Computed values

With DFT-r2SCAN, we obtain for tetragonal Y4Se3OF4 [I4mm] (remark: doubtful: the cell and its end members may not have kept one structure) a mixing enthalpy with respect to P4/nmm YOF and P4/nmm YSeF of 114.5 meV atom⁻¹.